{"compound": "substrate-free Hf0.5Zr0.5O2 film 6 cation layers thick, cut parallel to the (-111) plane of the monoclinic P21/c crystal", "system": "Hf and Zr in alternate planes, bare, doped with 1 Ce for Hf per 44 Å² cell, dopants in the outermost cation layer", "method": "PBEsol on r2SCAN+rVV10 geometries", "remark": "not checked against measurements", "ΔE_sol per Ce, C1 CeO2 → m-HfO2 [eV per Ce]": -0.167, "change in E_vac(dopant side) − E_vac(far side) due to doping [eV]": -0.41}
{"compound": "free-standing (101)-oriented anatase TiO2 film (I41/amd, 6 cation layers thick)", "system": "dopants in the second cation layer: 1 Ce for Ti in a bare 2×1 cell of 39 Å²", "method": "LDA on r2SCAN+rVV10 geometries", "remark": "not checked against measurements", "solution energy (taking up fluorite CeO2 and giving off rutile TiO2) [eV per Ce]": 1.847, "change in E_vac(dopant side) − E_vac(far side) due to doping [eV]": 0.00}
{"compound": "substrate-free ZrO2 film 6 cation layers thick, cut parallel to the (001) plane of the monoclinic P21/c crystal", "system": "dopants in the second cation layer: 1 Ce for Zr in a bare 2×1 cell of 54 Å²", "method": "r2SCAN on r2SCAN+rVV10 geometries", "remark": "not checked against measurements", "ΔE_sol per Ce, C1 CeO2 → m-ZrO2 [eV per Ce]": 0.203, "change in E_vac(dopant side) − E_vac(far side) due to doping [eV]": 0.08}